Compound & Space group & System & Theory & Remark & Result \\
\hline
am-InGaZnO$_4$ & - & Ga atom (bonded to 4 O at 1.81 to 1.87 Å) (the lower in coupling of 2 such), defect-free, quenched sample 5 & HSE06 on r2SCAN geometries & such values missed their lab check; a learned potential made the glass & quadrupole coupling C_Q of ⁷¹Ga 15.8 MHz \\
bare AlN(10-10) surface & - & C atom (in C2H5O; bonded to 3 H and C) of reacted EtOH (split into C2H5O (on Al) and H (on N)), coverage 1.08 per nm² & PBEsol ΔSCF on r2SCAN+rVV10 geometries & not checked against measurements; other products may be lower & core-level C 1s binding-energy shift (relative to C bonded to 3 H and C in gaseous EtOH) -1.02 eV \\
zinc-blende InAs & F-43m & Ca on In's site, charge -1, no free-carrier scattering, 1e20 defects/cm³ & PBEsol (partly with r2SCAN force constants) + T-matrix and Boltzmann transport & the same calculation in r2SCAN missed its lab check on dopants that give free carriers; the defect's scattering is probably a little low; the host's gap nearly or wholly closes in this functional & lattice thermal conductivity at 300 K (free paths limited by boundaries to 20 nm) 2.45 W/(m K); lattice thermal conductivity at 300 K (free paths limited by boundaries to 100 nm) 4.20 W/(m K); lattice thermal conductivity at 300 K (free paths limited by boundaries to 1000 nm) 6.45 W/(m K) \\
Si2N2O & Cmc21 & N on O's site next to interstitial H, charge 0, atom: N with 1 H at 1.02 Å and 2 Si at 1.71 Å, part of the defect & DFT-r2SCAN & - & Bader charge of N (ground state) -1.99 e; change in the Bader charge of N (from the perfect crystal) 0.32 e \\
Al$_2$O$_3$ on In$_3$GaZn$_2$O$_8$ (both amorphous) & - & O atom (bonded to 1 H at 0.98 Å, 1 Zn at 1.97 Å and 1 In at 2.14 Å; bonded to the added H; 1.7 Å into the amorphous In3GaZn2O8 from the interface) at an O vacancy with added 2 H (charge +2; 2.0 Å into the amorphous In3GaZn2O8 from the interface) in a stack & HSE06 ΔSCF & atoms' shifts narrowly missed their lab check; one small model of the interface; includes a wider rearrangement of the stack; the passivant doesn't stay bonded at the defect & core-level O 1s binding-energy shift (relative to the mean line inside the amorphous In3GaZn2O8 without the defect) 1.40 eV \\
one adsorbed Cu atom at an A-type step (square microfacet) of Cu(111) with an alternating Cu–Bi step edge & - & - & transition-state theory on PBEsol with r2SCAN+rVV10's prefactor & the same calculation in r2SCAN+rVV10 missed its lab check on barriers; the adatom is metastable, as it's lower once it enters or rearranges the surface; the added element's arrangement is assumed; only a scale, as the barrier is under 3 kT & rate per path of hopping on the terrace (25 °C) 1.3e+11 s⁻¹; rate per path of hopping on the terrace (100 °C) 2.2e+11 s⁻¹; rate per path of hopping on the terrace (250 °C) 4.1e+11 s⁻¹; rate per path of hopping on the terrace (400 °C) 5.8e+11 s⁻¹ \\
formation of cyclo[CCH$_2$CH$_2$CHCCHCH$_2$CH]* and H* from cyclo[CCH$_2$CH$_2$CHCCH$_2$CH$_2$CH]* on the Ir(111) facet & - & - & rev-vdW-DF2 & this method missed its lab check & activation barrier from the adsorbed reactant 0.32 eV \\
gas-phase DEA reaction PH$_2$(SH) + e⁻ → PH(SH)⁻ + H & - & - & r2SCAN-D4//ωB97X-D3(BJ) & not checked against measurements & thermochemical threshold energy at 0 K 1.84 eV \\
wurtzite GaN & P63mc & Al on Ga's site next to a vacancy of Ga, charge -1, spin 1, about C1 symmetry & DFT-HSE06 & - & net spin on all the Al atoms 0.00 electrons; net spin on all the Ga atoms -0.03 electrons; net spin on all the N atoms 2.03 electrons \\
isolated Zr⁰–Sn⁰ atom pair & - & lowest electronic state found & scalar-relativistic r2SCAN & - & highest occupied orbital energy (0.7 Å apart) -4.29 eV; highest occupied orbital energy (0.8 Å apart) -4.23 eV; highest occupied orbital energy (0.9 Å apart) -4.26 eV; highest occupied orbital energy (1 Å apart) -4.26 eV; highest occupied orbital energy (1.1 Å apart) -4.24 eV; highest occupied orbital energy (1.2 Å apart) -4.24 eV \\
SiO$_2$ in non-crystalline form & - & one CO2 molecule, at one cell's bottleneck, in a ring of 9 Si and 9 O atoms, centred 2.4 Å from the nearest atom of the undisturbed glass, closest contact C to O 2.53 Å & transition-state theory on r2SCAN+rVV10 & not checked against measurements; a learned potential made the glass; uncertain by an order of magnitude or more; a real film may be far more permeable & log10 of the permeability in mol/(m s Pa) (that cell's, dilute gas, 200 °C) -14.4; log10 of the permeability in mol/(m s Pa) (that cell's, dilute gas, 400 °C) -14.5; log10 of the permeability in mol/(m s Pa) (that cell's, dilute gas, 900 °C) -14.5 \\
transition state in the aqueous cleavage of the Ti-O bond of Ti(OH)2F-OTi(OH)3 (a cluster model of TiO2) by water & - & 3 further explicit waters, in pure water, hydrolysis; at this point: Ti-O breaks & ωB97M-V/SMD//B3LYP-D4 & - & Ti-O Wiberg bond order (bond to the leaving group) 0.08; intrinsic atomic orbital charge on the central Ti 1.57 e; intrinsic atomic orbital charge on the leaving O -0.80 e \\
hydroxylated monoclinic HfO2(-111), with 2.3 terminal OH and 2.3 bridging OH per nm² & - & Hf atom (bonded to 4 O, and to 2 O of the surface) of intact adsorbed Hf(OMe)4, coverage 0.76 per nm² & HSE06 ΔSCF on r2SCAN+rVV10 geometries & not checked against measurements; a bond of the surface opens; less sure for a transition metal in a compound & core-level Hf 4f7/2 binding-energy shift (relative to Hf bonded to 4 O in gaseous Hf(OMe)4) -0.10 eV \\
scandium-doped ZrO$_2$ in the polar Pca2_1 phase, Sc on 6.25% of cation sites with compensating V_O on 1.56% of O sites & - & clamped to the polar phase's (001) plane at +2% biaxial strain, in its own lowest orientation, one quasi-random Zr30Sc2O63 cell & DFT (LDA) & not checked against measurements & energy relative to the polar Pca21 film -12.3 meV per formula unit \\
loss of one H atom from adsorbed CH$_2$CH to the Mo(321) surface, leaving C$_2$H$_2$* and H* & - & - & rev-vdW-DF2 & this method missed its lab check & activation barrier from the adsorbed reactant 0.26 eV \\
2D NbOCl$_2$ (monolayer, NbOI$_2$ prototype) & - & at +2% strain along the metal-oxygen chain axis with the other axis held, uniform polarization reversal at fixed lattice & DFT (LDA) & not checked against measurements & switching barrier 36.53 meV per 8-atom cell \\